First-principles data

YTeO3(NO3) (space group Cmce, orthorhombic) by r2SCAN and r2SCAN+rVV10 -> maximum polar LO phonon wavenumber 1562 1/cm
SrSm2Al2O7 (space group I4/mmm) by DFT (r2SCAN) -> maximum polar LO phonon wavenumber 776 1/cm